* Zr2S3Te (P3m1), V_S^× (site 1 of 3), 24-site supercell: r²SCAN+D3(BJ)-ATM+SOC DOS near E_F (about ±0.4 eV) 0.355 states/eV per atom
* Lu2TaNbO8 (P2): r2SCAN formation energy per atom -3.51 eV/atom
* Li3PS2Se2 (100) (P-421m), 9.2 Å thick film: PBE avg. NN distance r_NN 2.259 angstrom, height difference between the highest and lowest nuclei in the film 8.742 angstrom, shortest interatomic distance 2.040 angstrom
* In2GaAl2As5 (11-20) (R3m), 6.2 Å thick film: PBEsol E_vac − E_CBM 4.84 eV